Calculated properties

Q: What does r²SCAN give for Al2CrS4 in P-1?
A: The hole effective mass m_h* at 10° to the [11−1] axis is 0.47 m₀, the hole effective mass m_h* at 26° to the [1−11] axis is 2.2 m₀ and the hole effective mass m_h* at 13° to the [1−1−1] axis is 8.4 m₀.

Task: estimate the r²SCAN result for orthorhombic Hf1 Ir1 Ni1 in Cmcm, #63.
Answer: real part of the dielectric function at 633 nm 9.6 and imaginary dielectric function ε_2(633 nm) 28

Q: What does r²SCAN give for La5CoGa in C2/c?
A: The net magnetic moment μ is 0.03 μ_B/atom.

Task: estimate the r²SCAN result for the 99Ru Mössbauer effect in monoclinic Nb1 Ru4 Ta5 in C2/m, #12.
Answer: ⟨δ⟩ relative to Ru metal -0.01 mm/s

Task: estimate the r²SCAN result for tetragonal Al1 Fe2 In1 Rh4 in P4/mmm, #123.
Answer: absorption cross section per unit volume of a small sphere in water from 400 to 700 nm 11 μm²/μm³ and absorption cross section per unit volume of a small sphere in water from 700 to 1350 nm 4.4 μm²/μm³

Task: estimate the r²SCAN+rVV10 result for Tl2Hg3S4 in C2/c.
Answer: bulk modulus K 28 GPa

Task: estimate the r²SCAN+U+rVV10 result for Tl2NiI6 in C2/m.
Answer: volume magnetization μ_0M 0.005 T and spin polarization ratio at the Fermi level 45 %

Task: estimate the r²SCAN result for hexagonal Dy5 P12 Ru19 in P-62m, #189.
Answer: electron occupation of the 5d subshell per dysprosium atom 2.2, Dy 5d-band center vs. E_F (occupied states) -2.88 eV, electron occupation of the 4d subshell per ruthenium atom 7.4, Ru 4d-band center vs. E_F (occupied states) -2.65 eV, electron occupation of the 3p subshell per phosphorus atom 3.3 and P 3p-band center vs. E_F (occupied states) -5.12 eV

Q: What does r²SCAN+rVV10 give for GaNb4Te6Se2 in Imm2?
A: The average volume per atom is 26.0 Å³ per atom.

Q: What does r²SCAN+rVV10 give for monoclinic Nb2 S3 Te1 in Pm, #6?
A: The band center ε_3p − E_VBM of occupied S states is -3.21 eV.

Q: What does r²SCAN+rVV10 give for TlAc2US6 in R3?
A: The maximum spin moment within an atomic sphere is 1.21 Bohr magnetons.

Q: What does r²SCAN give for orthorhombic Cu5 Ge1 Pt6 in Cmmm, #65?
A: The ρλ product along the least favorable axis is 12.0 ×10⁻¹⁶ Ω m².